Computed values

crystal, symmetry, case, theory, remark, effective mass of electrons [m₀]
ordered InAl0.5Ga0.5O3, #146, -, DFT (LDA), -, 0.23
Sc4InN5, I4/mmm, -, DFT (r2SCAN), -, 0.28
ordered Ga0.4Al0.6P0.4As0.6, #44, -, DFT (PBEsol), doubtful, 0.36
BiSbI6, #146, "ultrathin sheet, 3 layers", PBE+D3, doubtful: the result may have an error that comes from the set-up or the analysis, 0.37
HfSnMoS6, -, ultrathin sheet, DFT (PBEsol), doubtful: the gap is so narrow that the bands may be inverted, 0.41
PAsO4, Pnma, "sheet, 2 layers", r2SCAN+D3(BJ), doubtful, 1.09
ScAlO3, #161, -, DFT (PBE), -, 3.26
SnSi2Ge3, #44, -, PW91, doubtful: the gap is so narrow that the bands may be inverted, 0.27
BiNbO4, Pmn21, -, TPSS, -, 1.05
ordered LuSi2Ta0.5Nb0.5O8, #115, -, DFT (r2SCAN), -, 2.12
ordered RbK0.5Na0.5S3, #8, -, optB88-vdW, -, 0.58
ordered WSe1.5S0.5, #8, -, DFT (r2SCAN), -, 0.55